DFT results

Calculations on an O atom (neighbours Ga at 1.87 Å (which has 4 O), Ga at 1.89 Å (4 O), Ga at 1.93 Å (4 O); 1.67 Å from the defect) at an O vacancy (charge +2; the missing O was bonded to 1 In and 2 Ga; nearest metals Ga at 2.0 Å, Ga at 2.1 Å, In at 2.2 Å, Ga at 3.3 Å and Ga at 3.5 Å) in amorphous indium-gallium oxide (1:2 In:Ga) with LAK ΔSCF on r2SCAN geometries (remark: not checked against measurements; a learned potential made the glass; without the cell's charged background, about 0.2 eV higher per unit of positive charge) yield an O 1s BE shift vs. mean O BE of the defect-free film of 1.14 eV.
With r2SCAN ΔSCF, we obtain for an O atom (of a hydroxyl; neighbours Ga at 1.96 Å (which has 5 O), Zn at 2.11 Å (5 O); H at 0.981 Å; 0.98 Å from the defect) at interstitial H (charge -1; as a hydroxyl; nearest metals Ga at 2.5 Å, Zn at 2.7 Å, Ga at 2.8 Å, Zn at 2.9 Å and In at 2.9 Å) in amorphous 1:3:6 indium-gallium-zinc oxide (remark: a learned potential made the glass; metals trap two of the electrons, and in HSE06 such forms are almost never as stable as charge +1; includes a lasting rearrangement of the glass; without the cell's charged background, about 0.2 eV higher per unit of positive charge) an O 1s BE shift vs. mean O BE of the defect-free film of -0.03 eV.
With r2SCAN ΔSCF, we obtain for an O atom (neighbours Ga at 1.81 Å (which has 4 O), Zn at 1.88 Å (4 O), In at 2.10 Å (5 O); 3.72 Å from the defect) at an O vacancy with one H 3.6 Å away (charge -1; as H on metal; the missing O was bonded to 2 In and 1 Zn; the metals nearest to the vacant site are Zn at 1.4 Å, Ga at 1.5 Å, In at 2.4 Å, Zn at 2.9 Å and Zn at 3.5 Å) in a-InGaZnO4 (cooling rate 3 K/ps) (remark: not checked against measurements; a learned potential made the glass; metals trap two of the electrons, and in HSE06 such forms are almost never as stable as charge +1; without the cell's charged background, about 0.2 eV higher per unit of positive charge) an O 1s BE shift vs. mean O BE of the defect-free film of -0.57 eV.
With HSE06 ΔSCF, we obtain for an O atom (bonded to 3 Al at 1.79 to 1.85 Å; 2.3 Å from the defect's centre; 2.7 Å into the amorphous Al2O3 from the interface) at an O vacancy (charge +2; 2.8 Å into the amorphous Al2O3 from the interface) in a stack of Al2O3 on Si(001) (remark: atoms' shifts narrowly missed their lab check; one small model of the interface; includes a wider rearrangement of the stack) an O 1s BE shift vs. the same atom without the defect of 1.73 eV.
Calculations on an O atom (in C2F3O2; bonded to C; accepting an H bond from O) of the adsorbed product of the step OH* + CF3COOH → O2CCF3* + H2O on hydroxylated rutile SnO2(110) slab, 4.7 terminal OH and 4.7 μ-OH per nm² (coverage 0.78 per nm²) with HSE06 ΔSCF on r2SCAN+rVV10 geometries (remark: not checked against measurements; the product may have lower forms) yield an O 1s XPS chemical shift referenced to the O atom bonded to C in the free CF3COOH molecule of -2.08 eV.
With HSE06 ΔSCF on r2SCAN+rVV10 geometries, we obtain for a surface O atom (bonded to Si, and to Zr of the adsorbate; 0.2 Å below the adsorbate-free surface's top heavy atom) beside the adsorbed product of the step O-Zr(C5H5)(NMe2)2* + O3 → O-Zr(C5H5)(NMe2)(NMeCH2-OOOH)* (earlier: ZrCp(NMe2)3 binds at O-H and loses NMe2 as HNMe2) on α-cristobalite SiO2(101) surface with 4.9 single silanol groups per nm² (coverage 0.61 per nm²) (remark: its lab check passed, but had no case like this; the product may have lower forms) an O 1s relative binding energy (substrate line set to zero) of -1.48 eV.
With r2SCAN ΔSCF on r2SCAN+rVV10 geometries, we obtain for an O atom (bonded to O, and to O of the surface) of intact adsorbed O3 on bare monoclinic-phase HfO2 (001) substrate (coverage 0.95 per nm²) (remark: not checked against measurements; the surface is metastable, as it has a lower form; at best metastable, as a reacted form is lower; a bond of the surface opens; less sure, as electrons probably drifted into a level that the hole pulls down) an O 1s binding energy shift relative to O bonded to O in gas-phase O3 of -0.99 eV and a ΔBE_final-state(O 1s) relative to O bonded to O in O3(g) of -2.41 eV.
Calculations on an added O atom (bonded to 3 Ga at 1.95 to 2.00 Å; 0.3 Å into the amorphous SiO2 from the interface at the Ga face (0001) of GaN) at a Ga dangling bond (backed by three N) with added O (charge -1; 0.2 Å into the GaN from the interface at the Ga face (0001) of GaN) in a stack of SiO2 on the polar faces of GaN with PBEsol ΔSCF on HSE06 geometries (remark: atoms' shifts narrowly missed their lab check; one small model of the interface) yield an O 1s core-level shift with respect to the mean binding energy in the interior of a-SiO2 without the defect of -2.53 eV, an O 1s initial-state shift with respect to the average binding energy in the interior of the amorphous SiO2 without the defect of -0.55 eV and a final-state contribution to the O 1s core-level shift relative to the mean line inside defect-free amorphous SiO2 of -1.98 eV.
Calculations on an O atom (neighbours Ga at 1.86 Å (which has 4 O), In at 2.12 Å (6 O), In at 2.30 Å (6 O), Zn at 2.39 Å (5 O)) in amorphous 2:3:1 indium-gallium-zinc oxide (defect-free, quenched sample 4) with r2SCAN ΔSCF (remark: not checked against measurements; a learned potential made the glass) yield an O 1s BE shift vs. mean O BE of the defect-free film of -0.62 eV.
With r2SCAN ΔSCF, we obtain for an O atom (of a hydroxyl; neighbours Ga at 1.91 Å (which has 5 O), Zn at 2.00 Å (4 O), Zn at 2.10 Å (5 O); H at 1.102 Å; 1.1 Å from the defect) at interstitial H (charge -1; as a hydroxyl; nearest metals Ga at 2.3 Å, Zn at 2.4 Å, In at 2.7 Å, Zn at 2.8 Å and In at 2.9 Å) in amorphous 5:1:3 indium-gallium-zinc oxide (remark: a learned potential made the glass; it may ionize in a larger cell; metals trap two of the electrons, and in HSE06 such forms are almost never as stable as charge +1; includes a lasting rearrangement of the glass; without the cell's charged background, about 0.2 eV higher per unit of positive charge) an O 1s BE shift vs. mean O BE of the defect-free film of 0.72 eV.
With HSE06 ΔSCF on r2SCAN geometries, we obtain for Sb on Al's site in rhombohedral LaAlO3 (R-3c) (charge 0, atom: O with 1 Al at 1.88 Å, 1 Sb at 2.08 Å and 4 La at 2.50 to 3.02 Å, 2.1 Å from the defect) (remark: such values missed their lab check) an EB(O 1s) − EB(O 1s, perfect crystal) of 0.08 eV.
Calculations on the Si-La pair (Si_Hf–La_Hf) in hafnon (HfSiO4) (charge -1, atom: O with 1 Si at 1.60 Å and 1 Hf at 2.11 Å, 2.7 Å from the defect) with r2SCAN ΔSCF (remark: such values missed their lab check) yield an EB(O 1s) − EB(O 1s, perfect crystal) of -1.39 eV, an O 1s initial-state CLS vs. defect-free bulk of -1.33 eV and a screening contribution to the O 1s binding-energy shift with respect to the pristine crystal of -0.06 eV.
Calculations on an O atom (bonded to 1 W at 1.78 Å and 1 Ga at 1.90 Å with an angle of 133°; bonded to the added W; 2.4 Å into the amorphous In3GaZn2O8 from the interface) at W on In's site with added H (charge +4; 4.5 Å into the amorphous In3GaZn2O8 from the interface) in a stack of amorphous HfO2 on an amorphous In3GaZn2O8 substrate with HSE06 ΔSCF (remark: atoms' shifts narrowly missed their lab check; one small model of the interface; includes a wider rearrangement of the stack) yield an O 1s core-level shift with respect to the mean binding energy in the interior of a-In3GaZn2O8 without the defect of 1.71 eV.
Calculations on an O atom (bonded to 1 H at 0.97 Å and 3 Hf at 2.10 to 2.67 Å; bonded to the added H; 2.7 Å into the amorphous HfO2 from the interface) at interstitial H (charge +1; 1.7 Å into the amorphous HfO2 from the interface) in a stack of 1L WSe2 covered by amorphous HfO2 with r2SCAN ΔSCF on HSE06+D3(BJ) geometries (remark: atoms' shifts narrowly missed their lab check; one small model of the interface; includes a wider rearrangement of the stack) yield an O 1s BE shift vs. the same atom without the defect of 2.05 eV.
With LAK ΔSCF on r2SCAN geometries, we obtain for an O atom (bonded to 1 Si at 1.60 Å and 1 Ti at 1.82 Å with an angle of 155°; bonded to the added Ti; 3.8 Å into the amorphous SiO2 from the electrode's outer plane) at Ti on Si's site (2.6 Å into the amorphous SiO2 from the electrode's outer plane) in a stack of Ru(0001)/a-SiO2/Ru(0001) (+1.1 O/nm²) (remark: atoms' shifts narrowly missed their lab check; one small model of the interface; the shift's zero is unsure by a few tenths of an eV) an O 1s core-level shift (CLS) referenced to the average binding energy 3 to 5.5 Å from the metal in amorphous SiO2 with the defect absent of -1.48 eV.
Calculations on a random atom in amorphous indium-zinc oxide (1:1 In:Zn) (defect-free) with LAK ΔSCF on r2SCAN geometries (remark: not checked against measurements; a learned potential made the glass) yield a mean O 1s binding-energy shift of the 13 sites coordinated by 3 In and 1 Zn, referenced to the mean for O in the defect-free film of -0.04 eV, an O 1s core-level shift (CLS) averaged over the 6 sites with 4 In as bonded neighbours and referenced to the mean O binding energy in the defect-free film of -0.10 eV, a mean O 1s binding-energy shift of the 8 sites coordinated by 1 In and 3 Zn, referenced to the mean for O in the defect-free film of -0.04 eV, a Zn 2p BE shift vs. the defect-free film's Zn mean (average of 14 sites) of 0.04 eV, a Zn 2p core-level binding energy shift relative to the Zn average in the defect-free film (minimum over 14 sites) of -0.32 eV and a Zn 2p chemical shift with respect to the average Zn 2p binding energy in the defect-free film, highest of 14 sites of 0.43 eV.
With HSE06 ΔSCF, we obtain for an O atom (bonded to 2 Si at 1.61 Å with an angle of 146°; 3.5 Å from the defect's centre; 5.0 Å into the amorphous SiO2 from the interface) at an O vacancy (charge 0; 3.4 Å into the amorphous SiO2 from the interface) in a stack of SiO2 on Si0.75Ge0.25(110) biaxially strained to the Si lattice constant (remark: atoms' shifts narrowly missed their lab check; one small model of the interface) an O 1s BE shift vs. the same atom without the defect of -0.11 eV.
Calculations on an O atom (of a hydroxyl; neighbours Ga at 1.94 Å (which has 4 O), In at 2.28 Å (6 O), In at 2.40 Å (4 O); H at 1.004 Å; 1.0 Å from the defect) at interstitial H (charge -1; as a hydroxyl; nearest metals Ga at 2.3 Å, Ga at 2.6 Å, In at 2.6 Å, Ga at 2.6 Å and In at 2.7 Å) in amorphous indium-gallium oxide (1:1 In:Ga) with HSE06 ΔSCF on r2SCAN geometries (remark: a learned potential made the glass; metals trap two of the electrons, and in HSE06 such forms are almost never as stable as charge +1; includes a lasting rearrangement of the glass; without the cell's charged background, about 0.2 eV higher per unit of positive charge) yield an O 1s BE shift vs. mean O BE of the defect-free film of 1.50 eV.
With LAK ΔSCF on r2SCAN geometries, we obtain for an O atom (neighbours In at 2.02 Å (which has 5 O), In at 2.07 Å (5 O), In at 2.31 Å (5 O); 2.58 Å from the defect) at interstitial H (charge -1; as H on metal; nearest metals Zn at 1.6 Å, In at 2.3 Å, In at 2.6 Å, Zn at 3.7 Å and Ga at 3.7 Å) in amorphous 3:1:1 indium-gallium-zinc oxide (remark: not checked against measurements; a learned potential made the glass; usually not the lowest form at this charge; includes a lasting rearrangement of the glass; without the cell's charged background, about 0.2 eV higher per unit of positive charge) an O 1s BE shift vs. mean O BE of the defect-free film of -0.56 eV.
Calculations on an O atom (neighbours Ga at 1.88 Å (which has 4 O), Ga at 2.04 Å (4 O), Ga at 2.04 Å (4 O), In at 2.19 Å (6 O); 2.34 Å from the defect) at interstitial H (charge -1; as H on metal; nearest metals Ga at 1.6 Å, Ga at 1.9 Å, Ga at 2.6 Å, Ga at 2.9 Å and Ga at 3.0 Å) in amorphous indium-gallium oxide (1:5 In:Ga) with r2SCAN ΔSCF (remark: not checked against measurements; a learned potential made the glass; usually not the lowest form at this charge; without the cell's charged background, about 0.2 eV higher per unit of positive charge) yield an O 1s BE shift vs. mean O BE of the defect-free film of 0.23 eV.
Calculations on an O atom (in OH; bonded to H, and to Ga of the surface; accepting an H bond from O) of reacted H2O2 (split into OH (on As) and OH (on Ga)) on In0.5Ga0.5As(110) (clean surface) (coverage 0.69 per nm²) with HSE06 ΔSCF on r2SCAN+rVV10 geometries (remark: not checked against measurements; the alloy is an ordered stand-in; other products may be lower) yield a ΔEB(O 1s) relative to gas-phase H2O2 (O bonded to H and O) of -5.34 eV.
With PBEsol ΔSCF on HSE06 geometries, we obtain for an O atom (bonded to 1 H at 0.99 Å and 2 Si at 1.79 to 1.80 Å; bonded to the added H; at the Si/SiO2 interface at the channel's upper face) at interstitial H (charge +1; 1.0 Å into the amorphous SiO2 from the Si/SiO2 interface at the channel's upper face) in a stack of ZrO2/SiO2 on Si(001) (remark: atoms' shifts narrowly missed their lab check; one small model of the interface) an O 1s BE shift vs. the same atom without the defect of 2.57 eV, an initial-state component of the O 1s CLS vs. the same atom in the defect-free cell of 2.30 eV and a final-state contribution to the O 1s core-level shift relative to the same atom without the defect of 0.27 eV.
Calculations on an O atom (in C6H14O3V; bonded to V) of the adsorbed product of the step Si-H* + VO(OiPr)3 → Si-VO(OiPr)2* + iPrOH on Si(100)-(2×1), with one H on each dimer atom (coverage 0.85 per nm²) with PBEsol ΔSCF on r2SCAN+rVV10 geometries (remark: not checked against measurements; the product may have lower forms; less sure, as electrons probably drifted into a level that the hole pulls down) yield a core-level O 1s binding-energy shift (relative to O bonded to V in gaseous VO(OiPr)3) of -1.30 eV.
Calculations on an O atom (neighbours Ga at 1.83 Å (which has 4 O), Ga at 1.89 Å (5 O), Ga at 1.93 Å (3 O); 3.0 Å from the defect) at an O vacancy (charge 0; the missing O was bonded to 3 Ga; nearest metals Ga at 1.5 Å, Ga at 1.6 Å, Ga at 2.3 Å, Ga at 3.4 Å and Ga at 3.4 Å) in amorphous gallium-zinc oxide (5:1 Ga:Zn) with r2SCAN ΔSCF (remark: not checked against measurements; a learned potential made the glass) yield an O 1s BE shift vs. mean O BE of the defect-free film of -0.15 eV.
Calculations on an O atom (of a hydroxyl; neighbours Ga at 1.93 Å (which has 6 O), In at 2.08 Å (5 O); H at 1.011 Å; 1.01 Å from the defect) at an O vacancy holding two H (charge +2; as one H on metal and a hydroxyl; the missing O was bonded to 2 In and 2 Ga; nearest metals Ga at 1.8 Å, Ga at 1.9 Å, In at 2.7 Å, In at 3.2 Å and Ga at 3.5 Å) in amorphous indium-gallium oxide (2:1 In:Ga) with LAK ΔSCF on r2SCAN geometries (remark: a learned potential made the glass; includes a lasting rearrangement of the glass; without the cell's charged background, about 0.2 eV higher per unit of positive charge) yield an O 1s BE shift vs. mean O BE of the defect-free film of 1.42 eV.
With RPBE ΔSCF on r2SCAN+rVV10 geometries, we obtain for an O atom (in C5H7CuO2; bonded to C and Cu; one of 2 alike) of the adsorbed product of the step Cu(acac)2 → Cu(acac)* + acac* on pristine Ir(111) (coverage 0.98 per nm²) (remark: not checked against measurements; the product may have lower forms) an O 1s BE shift from O with 2 bonded H neighbors in H2O vapor (WF of the adsorbate-free surface added) of -3.59 eV.
With LAK ΔSCF on r2SCAN geometries, we obtain for an O atom (neighbours Ga at 1.79 Å (which has 4 O), In at 2.03 Å (4 O), Zn at 2.12 Å (4 O); 2.84 Å from the defect) at interstitial H (charge -1; as H on metal; nearest metals Ga at 1.7 Å, In at 2.1 Å, Zn at 3.5 Å, Ga at 3.6 Å and Ga at 3.8 Å) in amorphous 1:2:1 indium-gallium-zinc oxide (remark: not checked against measurements; a learned potential made the glass; usually not the lowest form at this charge; includes a lasting rearrangement of the glass; without the cell's charged background, about 0.2 eV higher per unit of positive charge) an O 1s BE shift vs. mean O BE of the defect-free film of -0.44 eV.
With LAK ΔSCF on r2SCAN geometries, we obtain for an O atom (neighbours Ga at 1.89 Å (which has 4 O), In at 2.06 Å (5 O), In at 2.16 Å (6 O)) in amorphous 3:2:1 indium-gallium-zinc oxide (defect-free, quenched sample 8) (remark: not checked against measurements; a learned potential made the glass) an O 1s BE shift vs. mean O BE of the defect-free film of 0.25 eV.
Calculations on an O atom (neighbours Ga at 1.98 Å (which has 4 O), Zn at 2.11 Å (4 O), In at 2.12 Å (5 O), Ga at 2.22 Å (5 O); 2.39 Å from the defect) at an O vacancy (charge 0; the missing O was bonded to 3 In and 1 Ga; nearest metals In at 1.5 Å, Ga at 1.8 Å, In at 2.3 Å, In at 2.4 Å and Zn at 3.0 Å) in amorphous In-Ga-Zn oxide (In:Ga:Zn = 3:1:2) with HSE06 ΔSCF on r2SCAN geometries (remark: not checked against measurements; a learned potential made the glass; it may ionize in a larger cell) yield an O 1s BE shift vs. mean O BE of the defect-free film of -0.02 eV.
With HSE06 ΔSCF on r2SCAN+rVV10 geometries, we obtain for an O atom (bonded to H and C, and to Al of the surface) of intact adsorbed MeOH on bare a-Al2O3 (coverage 0.90 per nm²) (remark: not checked against measurements; one small patch, and a learned potential made the glass; at best metastable, as a reacted form is lower) an O 1s BE shift from O bonded to H and C in methanol vapor of 1.94 eV.
With PBEsol ΔSCF on HSE06 geometries, we obtain for an O atom (bonded to 2 In at 2.13 to 2.15 Å and 2 Hf at 2.18 to 2.25 Å; 2.3 Å from the defect's centre; 0.3 Å into the amorphous In2O3 from the interface) at an O vacancy (charge +2; 1.3 Å into the amorphous In2O3 from the interface) in a stack of amorphous HfO2 on an amorphous In2O3 substrate (remark: atoms' shifts narrowly missed their lab check; one small model of the interface; includes a wider rearrangement of the stack) an O 1s BE shift vs. the same atom without the defect of 0.45 eV, an initial-state component of the O 1s CLS vs. the same atom in the defect-free cell of 0.53 eV and a final-state contribution to the O 1s core-level shift relative to the same atom without the defect of -0.08 eV.
Calculations on an O atom (bonded to 1 Zr at 1.90 Å and 1 Hf at 1.96 Å with an angle of 155°; 3.6 Å from the defect's centre; 1.3 Å into the amorphous Hf0.5Zr0.5O2 from the interface) at an O vacancy (charge 0; 2.7 Å into the amorphous Hf0.5Zr0.5O2 from the interface) in a stack of amorphous Hf0.5Zr0.5O2 on an amorphous SiO2 substrate with HSE06 ΔSCF (remark: atoms' shifts narrowly missed their lab check; one small model of the interface) yield an O 1s core-level shift with respect to the mean binding energy in the interior of a-Hf0.5Zr0.5O2 without the defect of -0.26 eV.